At the harmonic transition-state theory on RPBE//rev-vdW-DF2 level, the reaction Si<sub>3</sub>H<sub>8</sub>* → SiH<sub>3</sub>SiHSiH<sub>3</sub>* + H* on Si-terminated PtSi(011) (axes b < a < c) precovered with 5.1 F per nm² (periodic surface cell of 1.58 square nanometres) shows a 300 °C reverse rate constant per site at unit coverages, log10(k/s⁻¹) of 11.5.